Computed values

[r2SCAN meta-GGA] La2CuGe (#11): Bader partial charge averaged over La sites = 1.23 e, Bader partial charge averaged over Cu sites = -0.94 e, Bader partial charge averaged over Ge sites = -1.51 e
[r2SCAN+rVV10] C2H3AgN4 (#15): Bader partial charge averaged over Ag sites = 0.62 e, Bader partial charge averaged over C sites = 0.52 e, Bader partial charge averaged over N sites = -0.46 e, Bader partial charge averaged over H sites = 0.06 e
[r2SCAN+U] Ca2MnCrO6 (#2): Bader partial charge averaged over Ca sites = 1.60 e, Bader partial charge averaged over Mn sites = 2.02 e, Bader partial charge averaged over Cr sites = 2.08 e, Bader partial charge averaged over O sites = -1.22 e
[r2SCAN meta-GGA] Mg8Pd2In (#12): Bader partial charge averaged over Mg sites = 1.41 e, Bader partial charge averaged over Pd sites = -4.11 e, Bader partial charge averaged over In sites = -3.03 e
[r2SCAN meta-GGA] Ba3Pd2Sn3 (Cmcm): Bader partial charge averaged over Ba sites = 1.20 e, Bader partial charge averaged over Pd sites = -0.97 e, Bader partial charge averaged over Sn sites = -0.56 e
[r2SCAN meta-GGA] Ta3Au2 (I4/mmm): Bader partial charge averaged over Ta sites = 0.57 e, Bader partial charge averaged over Au sites = -0.86 e
[r2SCAN meta-GGA] MgRuGe4 (#140): Bader partial charge averaged over Mg sites = 1.61 e, Bader partial charge averaged over Ru sites = -0.82 e, Bader partial charge averaged over Ge sites = -0.20 e
[r2SCAN meta-GGA] LaRu2B6 (#71): Bader partial charge averaged over La sites = 1.59 e, Bader partial charge averaged over Ru sites = 0.06 e, Bader partial charge averaged over B sites = -0.28 e
[r2SCAN meta-GGA] Y3Ni2Al6 (Im-3m): Bader partial charge averaged over Y sites = 1.41 e, Bader partial charge averaged over Ni sites = -2.49 e, Bader partial charge averaged over Al sites = 0.18 e
[r2SCAN meta-GGA] Cs2CePd3F12 (#166): Bader partial charge averaged over Cs sites = 0.94 e, Bader partial charge averaged over Ce sites = 2.58 e, Bader partial charge averaged over Pd sites = 1.17 e, Bader partial charge averaged over F sites = -0.66 e
[r2SCAN meta-GGA] Sc8IrPd2 (#12): Bader partial charge averaged over Sc sites = 1.31 e, Bader partial charge averaged over Ir sites = -3.98 e, Bader partial charge averaged over Pd sites = -3.26 e
[r2SCAN meta-GGA] Ba3CuIn (C2/m): Bader partial charge averaged over Ba sites = 0.89 e, Bader partial charge averaged over Cu sites = -0.94 e, Bader partial charge averaged over In sites = -1.64 e
[r2SCAN meta-GGA] Ge2ON2 (Cmc21): Bader partial charge averaged over Ge sites = 2.28 e, Bader partial charge averaged over O sites = -1.29 e, Bader partial charge averaged over N sites = -1.63 e
[r2SCAN+U] NaAlNpO5 (#15): Bader partial charge averaged over Na sites = 0.90 e, Bader partial charge averaged over Al sites = 2.56 e, Bader partial charge averaged over Np sites = 2.91 e, Bader partial charge averaged over O sites = -1.28 e
[r2SCAN meta-GGA] Ti4CoSi (#124): Bader partial charge averaged over Ti sites = 0.89 e, Bader partial charge averaged over Co sites = -1.85 e, Bader partial charge averaged over Si sites = -1.69 e
[r2SCAN meta-GGA] Ba5Ca2Ta3O15 (#87): Bader partial charge averaged over Ba sites = 1.60 e, Bader partial charge averaged over Ca sites = 1.57 e, Bader partial charge averaged over Ta sites = 2.96 e, Bader partial charge averaged over O sites = -1.33 e
[r2SCAN meta-GGA] Pd3Au2Sn8 (Cmmm): Bader partial charge averaged over Pd sites = -0.63 e, Bader partial charge averaged over Au sites = -0.85 e, Bader partial charge averaged over Sn sites = 0.45 e
[r2SCAN+rVV10] K2ZnSe2 (#72): Bader partial charge averaged over K sites = 0.80 e, Bader partial charge averaged over Zn sites = 0.75 e, Bader partial charge averaged over Se sites = -1.17 e
[r2SCAN+rVV10] C16H11NO2 (#2): Bader partial charge averaged over C sites = 0.17 e, Bader partial charge averaged over H sites = 0.07 e, Bader partial charge averaged over O sites = -1.17 e, Bader partial charge averaged over N sites = -1.24 e
[r2SCAN meta-GGA] La2Rh2Ag (#127): Bader partial charge averaged over La sites = 1.38 e, Bader partial charge averaged over Rh sites = -1.11 e, Bader partial charge averaged over Ag sites = -0.55 e
[r2SCAN meta-GGA] LaCuAl4 (#63): Bader partial charge averaged over La sites = 1.16 e, Bader partial charge averaged over Cu sites = -2.67 e, Bader partial charge averaged over Al sites = 0.38 e
[r2SCAN meta-GGA] Cr4GaC2S (#187): Bader partial charge averaged over Cr sites = 1.17 e, Bader partial charge averaged over Ga sites = -0.45 e, Bader partial charge averaged over C sites = -1.59 e, Bader partial charge averaged over S sites = -1.06 e
[r2SCAN+rVV10] Cs3InAs2 (Ibam): Bader partial charge averaged over Cs sites = 0.68 e, Bader partial charge averaged over In sites = 0.64 e, Bader partial charge averaged over As sites = -1.35 e
[r2SCAN meta-GGA] Sc3HfNi2 (#26): Bader partial charge averaged over Sc sites = 1.33 e, Bader partial charge averaged over Hf sites = 0.95 e, Bader partial charge averaged over Ni sites = -2.47 e